DFT results

O-deficient site (V_O) with added Se close to the a-SiO₂/a-InGaZnO₄ interface, at a depth of 0.8 Å in amorphous InGaZnO₄ from interface 1 / r2SCAN (remark: one site in one model; shallow levels aren't counted; includes a wider rearrangement of the stack; a more oxidized form may be more stable) / stable charge with the Fermi level at the VBM of amorphous InGaZnO4: 4 e / stable charge with the Fermi level at the CBM of amorphous InGaZnO4: 0.00 e
Zn_Al near the a-Al₂O₃/a-InGaZnO₄ interface, at a depth of 1.3 Å in amorphous Al₂O₃ from interface 2, 4-fold coordinated by O / HISS (remark: one site in one model; shallow levels aren't counted) / stable charge with the Fermi level at the VBM of amorphous InGaZnO4: 0.00 e / stable charge with the Fermi level at the CBM of amorphous InGaZnO4: -1 e